First-principles data

| Compound | System | Method | Remark | Result |
|---|---|---|---|---|
| acac overlayer on the (111) face of rhodium | 1.57 nm² cell, acac: acetylacetonate | r2SCAN+rVV10//rev-vdW-DF2 | not checked against measurements; lies above a mixture of thinner and denser layers in rev-vdW-DF2; the slab's lower magnetic state isn't used | ΔEf per adsorbate at θ = 3.8 nm⁻² (ref. CH₄(g), H₂O(g), H₂(g)) 5.19 eV |
| adlayer of Cp on N-terminated ε-TaN(10-11) | 1.12 nm² cell | RPBE//rev-vdW-DF2 | not checked against measurements; lies above a mixture of thinner and denser layers in rev-vdW-DF2 | E_form per adsorbate (mean, 2.7 nm⁻², reference states CH₄(g), H₂(g)) 5.88 eV |